DFT results

PdNa₂C₂ (#164), (112̄0) facet, thickness t = 4.5 Å | DFT-PBEsol | surface formation energy: 0.4 J/m^2